{"formula": "Co4Ni4Rh", "sg": "I4/mmm", "xc": "r2SCAN", "C_abs/V of a small sphere in water (400–700 nm) [μm²/μm³]": 12, "C_abs/V of a small sphere in water (700–1350 nm) [μm²/μm³]": 3.6}
{"formula": "Mg₃PdPt", "sg": "Cmcm, no. 63", "xc": "r2SCAN", "C_abs/V of a small sphere in water (400–700 nm) [μm²/μm³]": 27, "C_abs/V of a small sphere in water (700–1350 nm) [μm²/μm³]": 2.7}
{"formula": "MoBe₂₂", "sg": "Fd3̄m, no. 227", "xc": "r2SCAN", "C_abs/V of a small sphere in water (400–700 nm) [μm²/μm³]": 13, "C_abs/V of a small sphere in water (700–1350 nm) [μm²/μm³]": 4.3}
{"formula": "ErPt₄In", "sg": "F4̄3m, no. 216", "xc": "r2SCAN", "C_abs/V of a small sphere in water (400–700 nm) [μm²/μm³]": 12, "C_abs/V of a small sphere in water (700–1350 nm) [μm²/μm³]": 4.7}
{"formula": "PtZnIn₄", "sg": "P4/mmm, no. 123", "xc": "r2SCAN", "C_abs/V of a small sphere in water (400–700 nm) [μm²/μm³]": 11, "C_abs/V of a small sphere in water (700–1350 nm) [μm²/μm³]": 3.7}
{"formula": "Hf₁₅Zr", "sg": "P6̄m2, no. 187", "xc": "r2SCAN", "C_abs/V of a small sphere in water (400–700 nm) [μm²/μm³]": 11, "C_abs/V of a small sphere in water (700–1350 nm) [μm²/μm³]": 4.5}
{"formula": "MgFeGa", "sg": "P4/nmm", "xc": "r2SCAN", "C_abs/V of a small sphere in water (400–700 nm) [μm²/μm³]": 18, "C_abs/V of a small sphere in water (700–1350 nm) [μm²/μm³]": 6.0}
{"formula": "Ba₂Ir₂ZnSn₃", "sg": "Cm, no. 8", "xc": "r2SCAN", "C_abs/V of a small sphere in water (400–700 nm) [μm²/μm³]": 21, "C_abs/V of a small sphere in water (700–1350 nm) [μm²/μm³]": 7.2}
{"formula": "Sc₂Mg₂Hf", "sg": "I4/mmm, no. 139", "xc": "r2SCAN", "C_abs/V of a small sphere in water (400–700 nm) [μm²/μm³]": 18, "C_abs/V of a small sphere in water (700–1350 nm) [μm²/μm³]": 4.4}
{"formula": "Cu2Se", "sg": "C2/m", "xc": "r²SCAN+rVV10", "C_abs/V of a small sphere in water (400–700 nm) [μm²/μm³]": 15, "C_abs/V of a small sphere in water (700–1350 nm) [μm²/μm³]": 3.2}
{"formula": "Mg₂RhPd", "sg": "P4/mmm, no. 123", "xc": "r2SCAN", "C_abs/V of a small sphere in water (400–700 nm) [μm²/μm³]": 23, "C_abs/V of a small sphere in water (700–1350 nm) [μm²/μm³]": 5.3}
{"formula": "Hf₂PdH₂", "sg": "I4/mmm, no. 139", "xc": "r2SCAN", "C_abs/V of a small sphere in water (400–700 nm) [μm²/μm³]": 22, "C_abs/V of a small sphere in water (700–1350 nm) [μm²/μm³]": 8.6}